First-principles data

| Formula | Symmetry | System | Theory | IP [eV] |
|---|---|---|---|---|
| Ga2AlAs3 | C2 | (100) surface, 12.0 Å film | PBEsol | 5.07 |